Within HSEsol, MoPt<sub>3</sub>Se<sub>5</sub>Te<sub>3</sub> in #156 is found to have a calculated band gap of 0.00 eV.
BaMg2Ag4 in I4/mmm was studied in TM, where its volume equals 21.7 Å³/atom.
Y2CoNi in P4/mmm was studied in SevenNet-l3i5 (machine-learned potential), where its shear modulus (Hill average) equals 19.86 GPa, its Young's modulus (Hill average) equals 55.32 GPa, its elastic constant C11 equals 140.1 GPa, its elastic constant C12 equals 58.74 GPa, its elastic constant C13 equals 59.08 GPa and its elastic constant C33 equals 139.7 GPa.
Mn2Mo3Pt2Ni3 in P4/mmm was studied in DFT-PBEsol, where its volume equals 13.2 Å³/atom.
ordered Y<sub>2</sub>Sn<sub>0.5</sub>Si<sub>0.5</sub>S in #119 was studied in DFT (LDA), where its density of states within about 0.2 eV of the Fermi level equals 0.255 states/eV per atom.
strontium scandium gold oxide (Sr<sub>2</sub>ScAuO<sub>6</sub>) in #225 (external pressure of 9 GPa) was studied in DFT-PBEsol, where its volume equals 12.1 Å³/atom.
Y<sub>2</sub>Si<sub>2</sub>O<sub>7</sub> in #11 ((001) biaxial strain, ε = -1%) was studied in DFT-PBEsol, where its calculated band gap equals 5.20 eV.
Within hybrid DFT (HSE06), As<sub>3</sub>Al<sub>5</sub>N<sub>7</sub>P in #156 (in the In<sub>3</sub>Al<sub>5</sub>N<sub>7</sub>P lattice) is found to have a density of states within about 0.4 eV of the Fermi level of 0.105 states/eV per atom.
CuTl<sub>5</sub> intermetallic in #123 was studied in DFT-PBEsol, where its lowest optical phonon at the zone centre (negative if imaginary) equals 14.54 cm⁻¹.
CaLaZn intermetallic in #107 was studied in vdW-DF-cx, where its energy of formation equals -0.13 eV/atom.
cesium calcium lead telluride (Cs<sub>2</sub>CaPb<sub>2</sub>Te<sub>4</sub>) in #12 was studied in SOGGA11-X, where its calculated band gap equals 2.72 eV.
Within HSE12, Rh4Cu2In2BC in I4/mmm is found to have a calculated band gap of 0.00 eV.
MoNi<sub>7</sub> intermetallic in #187 was studied in hybrid DFT (HSE06), where its volume equals 11.0 Å³/atom.
zirconium cadmium carbide (Zr<sub>2</sub>CdC) in #194 was studied in DFT-PBEsol, where its energy of formation equals -0.60 eV/atom.
Within PET-OMat-S (machine-learned potential), Sr<sub>3</sub>Au<sub>2</sub>Fe<sub>2</sub>O<sub>5</sub>Se<sub>2</sub> in #139 (remark: without LO-TO splitting) is found to have a top optical phonon of 700 cm-1.
Within M08-SO, lead silver gold oxide (Pb<sub>4</sub>AgAuO<sub>6</sub>) in #63 (external pressure of 20 GPa) is found to have a calculated smallest direct gap of 3.658 eV.
wurtzite MgO in P63mc was studied in DFT-PBEsol, where its static permittivity equals 6.0. As measured, MgO (periclase, Fm-3m) has a static permittivity of 9.7 (at 1 MHz).
Within DFT-PBEsol, Ta<sub>3</sub>Pd intermetallic in #63 (remark: without LO-TO splitting) is found to have a top optical phonon of 193 cm-1.
Within MEAM (force field), CrNi<sub>4</sub> intermetallic in #87 (remark: without LO-TO splitting) is found to have a top optical phonon of 292 cm-1.
Within DFT (r2SCAN), Ta<sub>2</sub>WCo<sub>5</sub> intermetallic in #47 (external pressure of 12 GPa) is found to have a lattice constant a of 3.570 Å, a lattice constant b of 3.601 Å, a lattice constant c of 7.495 Å, a density of 14.48 g/cm³, a mean distance to the nearest neighbour of 2.513 Å and a shortest distance from Co to its first shell of neighbours of 2.492 Å.
Within CHGNet 0.3.0 (machine-learned potential), Ta<sub>4</sub>SnC<sub>2</sub>As in #187 ((0001) biaxial strain, ε = +0.8%) is found to have an energy relative to the unstrained cell of 0.352 meV/atom and a mean in-plane stress, positive in tension of 0.495 GPa.
ScGe3 in Cmcm was studied in hybrid DFT (HSE06), where its calculated band gap equals 0.00 eV.
Within hybrid DFT (HSE06), ordered Cs<sub>0.5</sub>Rb<sub>0.5</sub>LaO<sub>2</sub> in #187 (uniaxially strained by -3% along [1-100], zero transverse strain) is found to have an onset of strong absorption (10 per μm) of 5.664 eV, a reflectance at 589 nm of 9.509 %, a refractive index at 589 nm of 1.892, an extinction coefficient at 589 nm of 0.000, a refractive index at 193 nm of 2.268 and an extinction coefficient at 193 nm of 0.349.
HfFeZn<sub>4</sub> intermetallic in #216 was studied in mBEEF, where its volume equals 13.7 Å³/atom.